Sr4Zr3O10 (I4/mmm), +3% [100] uniaxial strain by SCAN => hole mass (harmonic mean over directions) 1.542 m_e
LaYAl2O6 (P4/mmm) by SCAN (remark: doubtful) => hole mass (harmonic mean over directions) 0.866 m_e
NaCdAsO4 (I-4), using the NaZnAsO4 cell parameters by PBEsol => hole mass (harmonic mean over directions) 2.335 m_e, elastic constant C11 58.84 GPa, elastic constant C12 47.05 GPa, elastic constant C13 36.60 GPa, elastic constant C33 18.84 GPa
Pb3SSe2 (C2/m), ordered, space group C2/m by r²SCAN (remark: doubtful) => hole mass (harmonic mean over directions) 0.141 m_e